DFT results

Task: estimate the r²SCAN+U result for FeMoO4 (iron(II) molybdate) in P2/c, No. 13.
Answer: atomic volume 11.2 Å^3/atom

Task: estimate the r2SCAN meta-GGA result for Sc3Cu4Si2B2 in Immm, No. 71.
Answer: atomic volume 13.4 Å^3/atom

Task: estimate the r²SCAN+D4 result for O (oxygen) in I4/mmm, No. 139.
Answer: largest site-resolved magnetic moment 0.55 Bohr magnetons, magnetic polarization J 0.00 T and E(lowest non-FM order) − E(FM) -29 meV per magnetic atom

Q: What does r²SCAN+rVV10 give for RuCl2F2 in P2_1/c, No. 14 (remark: the magnetic order is undecided)?
A: The magnetic moment is 0.00 μB/atom.